First-principles data

Task: estimate the ωB97X-D3(BJ) result for the transition state of the gas-phase silylation IrCl(CO)3 + SiH4 → Ir(SiH3)(CO)3 + HCl (singlet path, step 2 of 2).
Answer: magnitude of the imaginary wavenumber 542 1/cm, Ir···H separation in the additional bonding contact between the reactants 1.83 angstrom, Ir–H Mayer BO (additional inter-reactant bond) 0.29 and Hirshfeld group charge Q of the atoms originating from the first reactant -0.02 e

Task: estimate the ωB97X-D3(BJ) result for the transition state of the gas-phase reaction Ru(chd)(CO)2 + Si(CH3)(OSiH3)3 → Ru(Si(OSiH3)3)(CH3)(chd)(CO)2 (singlet path; second reactant: a molecular model of a methyl; surface modeled: a low-k organosilicate; chd: 1,3-cyclohexadiene).
Answer: magnitude of the imaginary wavenumber 172 1/cm and Hirshfeld group charge Q of the atoms originating from the first reactant 0.10 e

Task: estimate the ωB97X-D3(BJ) result for the transition state of the gas-phase reaction H2O + cyclo[OSiH2OSiH2OSiH2] → HOSiH2OSiH2OSiH2OH (singlet path; second reactant: a molecular model of a siloxane ring of three Si; surface modeled: silica).
Answer: magnitude of the imaginary wavenumber 671 1/cm and Hirshfeld group charge Q of the atoms originating from the first reactant 0.02 e

Task: estimate the ωB97X-D3(BJ) result for the transition state of the gas-phase reaction Mo(MeCp)(CO)2(NO) + Si(OH)(NH2)3 → Mo(OSi(NH2)3)(CO)2(NO) + MeCpH (singlet path; second reactant: a molecular model of a silanol on nitride; surface modeled: silicon nitride; MeCpH: 1-methylcyclopentadiene) (remark: another of the model's groups binds in the highest saddle, which may lie too low).
Answer: magnitude of the imaginary wavenumber 1414 1/cm, Mo···N separation in the additional bonding contact between the reactants 2.29 angstrom, Mo–N Mayer BO (additional inter-reactant bond) 0.40 and Hirshfeld group charge Q of the atoms originating from the first reactant -0.08 e

Q: What does ωB97X-D3(BJ) give for the transition state of the gas-phase reaction Si(CH3)2(N(CH3)2)2 + cyclo[OSiH2OSiH2] → Si(CH3)2(N(CH3)2)(OSiH2OSiH2N(CH3)2) (singlet path; second reactant: a molecular model of a siloxane ring of two Si; surface modeled: silica)?
A: The magnitude of the imaginary wavenumber is 109 1/cm and the Hirshfeld group charge Q of the atoms originating from the first reactant is 0.20 e.

Q: What does ωB97X-D3(BJ) give for the transition state for the gas-phase silylation reaction AlH(CH3)2 + Si2Cl6 → Al(SiCl3)(CH3)2 + SiHCl3 (on the singlet surface)?
A: The magnitude of the imaginary wavenumber is 116 1/cm, the Al···Si separation in the additional bonding contact between the reactants is 2.84 angstrom, the Al–Si Mayer BO (additional inter-reactant bond) is 0.20, the Al···Cl separation in the additional bonding contact between the reactants is 2.38 angstrom, the Al–Cl Mayer BO (additional inter-reactant bond) is 0.52 and the Hirshfeld group charge Q of the atoms originating from the first reactant is 0.09 e.

Task: estimate the ωB97X-D3(BJ) result for the transition state of the gas-phase reaction Mo(MeCp)(CO)(NO) + Si(OH)(NH2)3 → MoH(OSi(NH2)3)(MeCp)(CO)(NO) (singlet path; second reactant: a molecular model of a silanol on nitride; surface modeled: silicon nitride).
Answer: magnitude of the imaginary wavenumber 1340 1/cm, C···H separation in the additional bonding contact between the reactants 1.70 angstrom, C–H Mayer BO (additional inter-reactant bond) 0.23 and Hirshfeld group charge Q of the atoms originating from the first reactant 0.14 e

Task: estimate the ωB97X-D3(BJ) result for the transition state for the gas-phase silylation reaction Al(CH3)3 + SiH2Cl2 → Al(SiHCl2)(CH3)2 + CH4 (on the singlet surface).
Answer: magnitude of the imaginary wavenumber 1333 1/cm, Al···H separation in the additional bonding contact between the reactants 1.66 angstrom, Al–H Mayer BO (additional inter-reactant bond) 0.27 and Hirshfeld group charge Q of the atoms originating from the first reactant 0.07 e